Computed values

With ωB97M-V//PBE0-D3(BJ), we obtain for the gas-phase reaction Hf(nPr)Cl3 → HfCl3 + nPr (remark: not checked against measurements) a bond dissociation enthalpy at 298 K of 306.4 kJ/mol, a ΔrG (298 K, 1 bar) of 253 kJ/mol, a ΔrG (500 K, 1 bar) of 215 kJ/mol and a ΔrG (700 K, 1 bar) of 177 kJ/mol.